optPBE-vdW predicts that Mn substituting for Fe (site 1 of 2) in FeSi2 (Cmce) (1 in 8) (remark: doubtful: it includes the strain energy of another functional's geometry) has a ΔE_sub of 0.4 eV.

r²SCAN+D3(BJ)-ATM gives Cd replacing Au in antiperovskite AuORb₃ (1 in 7) (remark: doubtful: it includes the strain energy of another functional's geometry) a ΔE_sub of 1.3 eV.

AM05 gives Se substituting for Br in a sheet of CaOBr (1 in 8) (remark: doubtful: it includes the strain energy of another functional's geometry) a ΔE_sub of 2.7 eV.

SevenNet-0+D3(BJ) (machine-learned potential) predicts that Te replacing Se (site 1 of 3) in GeSSe₃Sn (P1̄, #2) (1 in 12) has a ΔE_sub of 0.2 eV.

PET-OMAD-S (machine-learned potential) predicts that Li substituting for Pd (site 1 of 3) in Mg2Pd8Zn (P4/mmm) (1 in 32) has a ΔE_sub of -0.4 eV.

PBEsol gives O replacing S in LiSSb (P2₁/m, #11) (1 in 8) (remark: doubtful: two programs disagree under PBEsol) a ΔE_sub of -1.2 eV.

SOGGA11 gives Sc replacing Ta (3-fold site) in AlC₂Ta₃ MAX phase (1 in 24) (remark: doubtful: it includes the strain energy of another functional's geometry) a ΔE_sub of -0.2 eV.

PBEsol predicts that Pb replacing In in Cd₃InO₆Sc (R3m, #160) (1 in 4) has a ΔE_sub of 1.5 eV.

PBEsol gives substitutional Cr in body-centered cubic Nb (1 in 32) a ΔE_sub of 0.4 eV.

r²SCAN+rVV10 predicts that Se replacing O (site 4 of 4) in FFeNaO₄S (P1̄, #2) (1 in 16) has a ΔE_sub of 3.7 eV.

PBEsol gives Ag replacing Mg in CuMg₂Sc₃ (P4/mmm, #123) (1 in 8) a ΔE_sub of -0.4 eV.

r2SCAN predicts that Ti substituting for Ta in TaNbW2 (P4/mmm) (1 in 8) has a ΔE_sub of 0.5 eV.

PBEsol gives Hg replacing Al (6-fold site) in Al₃Pt₂ (P3̄m1, #164) (1 in 18) a ΔE_sub of 2.1 eV.

vdW-DF3-opt2 gives Pb substituting for In (site 4 of 6) in In6PAs4Sb (P3m1) (1 in 18) (remark: doubtful: it includes the strain energy of another functional's geometry) a ΔE_sub of 1.0 eV.

MACE-MPA-0 (machine-learned potential) gives In replacing Sn in Au₅Sn (R32, #155) (1 in 4) a ΔE_sub of -0.3 eV.

r2SCAN gives Ni substituting for B (next to 1 As and 3 P) in B7P2As3Sb2 (R3m) (1 in 28) a ΔE_sub of 0.9 eV.

r²SCAN+SOC predicts that Ta substituting for Nb in TiNbRu2 (P4/mmm) (1 in 8) has a ΔE_sub of -0.3 eV.

TM predicts that Sr replacing Ca (6-fold site) in Ca₂LaO₆Ru (Pc, #7) (1 in 8) (remark: not the ground state; doubtful: it includes the strain energy of another functional's geometry) has a ΔE_sub of 0.9 eV.

PBEsol gives Ru substituting for Ti in Ti2C (I41/amd) (1 in 16) a ΔE_sub of 1.4 eV.

WC gives Ag substituting for W in WP2 (C2/m) (1 in 12) (remark: doubtful: it includes the strain energy of another functional's geometry) a ΔE_sub of 3.4 eV.

PBEsol predicts that Zn replacing In (site 1 of 4) in In₅Rh (Pmma, #51) (1 in 20) has a ΔE_sub of 0.0 eV.

SG4 predicts that Ga replacing Ti in SnTi₃ (Pm3̄m, #221) (1 in 24) (remark: doubtful: it includes the strain energy of another functional's geometry) has a ΔE_sub of -0.4 eV.

MACE-MPA-0 (machine-learned potential) predicts that Ga replacing Zn in O₃SiZn (R3m, #160) (1 in 7) has a ΔE_sub of -0.3 eV.

AM05 gives Ca replacing Y in Ga₂Mg₃PdY₃ (P31m, #157) (1 in 9) (remark: doubtful: it includes the strain energy of another functional's geometry) a ΔE_sub of 0.7 eV.

PET-OMat-S (machine-learned potential) predicts that Pb replacing Sb in PS₆SbSn (R3, #146) (1 in 4) has a ΔE_sub of -0.3 eV.

rev-vdW-DF2 predicts that Bi replacing Sn (6-fold site) in P₂SbSn₄ (R3̄m, #166) (1 in 16) (remark: doubtful: it includes the strain energy of another functional's geometry) has a ΔE_sub of 0.1 eV.

LDA gives Fe replacing Mn in In₂MnS₂Se₂ (Cm, #8) (1 in 4) (remark: doubtful: it includes the strain energy of another functional's geometry) a ΔE_sub of 0.6 eV.

r2SCAN predicts that Au replacing Ni in Ba₆CuNi (P3̄1c, #163) (1 in 4) has a ΔE_sub of -1.9 eV.

r²SCAN+SOC gives Br replacing I in AgCu₂I₄ (I4̄, #82) (1 in 20) (remark: doubtful: it includes the strain energy of another functional's geometry) a ΔE_sub of -0.2 eV.

r2SCAN gives Pd replacing Ge in GeS₂ (I4̄2d, #122) (1 in 10) a ΔE_sub of 2.7 eV.

HSE06 predicts that Cd replacing In in GaInSSe (P2/m, #10) (1 in 8) (remark: doubtful: it includes the strain energy of another functional's geometry) has a ΔE_sub of 1.6 eV.

r2SCAN gives Cl substituting for Si in C40 CrSi2 (P6222) (1 in 18) a ΔE_sub of 4.5 eV.